Computed values

Within rev-vdW-DF2, an ordered monolayer of the phosphonic acid C6H6F9O3P (R-PO(OH)2 → RPO3H* + H*, R = 1H,1H,2H,2H-perfluorohexyl, H* on a surface anion) on clean anatase TiO2(101) surface (2.58 molecules per nm², 1 per cell) (remark: this kind of calculation missed its lab check; such tilts were far too large) is found to have a tail-group tilt (from surface normal) of 57 °.
An ordered monolayer of the thiol C12H10S (R-SH → RS* + ½ H2, R = biphenyl-4-yl) on clean Ni(111) single-crystal surface (3.21 molecules per nm², 1 per cell) was studied in rev-vdW-DF2 (remark: this kind of calculation missed its lab check; such tilts were far too large), where its tail-group tilt (from surface normal) equals 48 °.
Within rev-vdW-DF2, an ordered monolayer of the alcohol C10H5F17O (R-OH → RO* + ½ H2, R = 1H,1H,2H,2H-perfluorodecyl) on clean Mo(110) single-crystal surface (2.38 molecules per nm², 1 per cell) (remark: this kind of calculation missed its lab check; such tilts were far too large) is found to have a tail-group tilt (from surface normal) of 56 °.
Within rev-vdW-DF2, an ordered monolayer of the thiol C18H38S (R-SH → RS* + H*, R = octadecyl, H* on a surface anion) on bare tetragonal SrTiO3(001), SrO-ended (3.3 molecules per nm², 1 per cell) (remark: this kind of calculation missed its lab check; such tilts were far too large) is found to have a tail-group tilt (from surface normal) of 54 °.